First-principles data

silver(I) chloride in P4₂/mnm, #136, (110) slab, 7.5 Å thin film
functional: PBEsol
remark: doubtful: the cells may differ in a second way, such as a distortion that only some of them made, so their differences needn't come from the stated change
surface energy per unit area: 0.07 J m-2

Au₂N₄TeSe in P1, #1
functional: rev-vdW-DF2
incompressibility: 9 GPa

ZnCd₅S₅Te in P3m1, #156, point defect V_{Cd}[0] (site 5 of 5), 36-atom supercell
functional: LDA
max. atomic spin moment ms: 0.000 μB

Rb2NiCl5 in I4mm, (100) surface, 7.0 Å film
functional: PBEsol+SOC
max. atomic spin moment ms: 0.649 μB
maximum absolute local orbital moment: 0.018 μB

InPd₂SrSi in P4/nmm, #129, (100) slab, 4.3 Å thin film
functional: CHGNet 0.3.0 (machine-learned potential)
surface energy per unit area: 0.50 J m-2

CuPdIrTi in F4̄3m, #216
functional: SevenNet-l3i5 (machine-learned potential)
heat of formation: -0.51 eV per atom

Sr3MnNi2O9 in P-3m1
functional: r2SCAN
mean atomic volume: 11.0 Å³/atom

Pb2Sn2S3Te in P-1
functional: r2SCAN
heat of formation: -0.47 eV per atom